DFT results

crystal	space group	functional	remark	top zone-centre optical mode [cm^-1]
Sc₂SiS	R-3m, no. 166	PBEsol	without LO-TO splitting	382